[DFT (LDA)] orthorhombic Ti8SiGeC4S2 (Imm2) (remark: doubtful: it includes the strain energy of another functional's geometry): formation energy referenced to the P-6m2 phases of Ti4SiC2S and Ti4GeC2S = 0.981 meV/atom
[HSE06+D3(BJ)] monoclinic MoVTe4 (Cm), ultrathin sheet, 3-layer: calculated band gap = 0.0 eV
[HISS] orthorhombic CoAsS (Pmn21): calculated band gap = 1.2 eV; vs observed: CoAsS (cobaltite, Pca21): band gap 0.5 eV
[DFT-PBEsol] hexagonal LaIr2Al3 (P6/mmm), neutral Al_Ir center, 36 atoms per supercell: DOS within ~0.4 eV of E_F = 0.580 states/eV per atom
[PET-MAD-S 1.6 (machine-learned potential)] Nb3Ru4Cu (I4/mmm): polycrystalline shear modulus in the Voigt-Reuss-Hill approximation = 86.64 GPa, polycrystalline Young's modulus (Hill) = 226.8 GPa, elastic stiffness coefficient c11 = 326.6 GPa, elastic stiffness coefficient c12 = 142.3 GPa, elastic stiffness coefficient c13 = 129.2 GPa, elastic stiffness coefficient c33 = 326.2 GPa
[DFT-r2SCAN] monoclinic Mg3Au2In4 (C2/m): DOS within ~0.4 eV of E_F = 0.297 states/eV per atom
[DFT-r2SCAN] CsRbCd2SbAs (P1): atomic volume = 34 A^3/atom
[PET-MAD-S 1.6 (machine-learned potential)] monoclinic CdZn2STeSe (Cm): atomic volume = 25 A^3/atom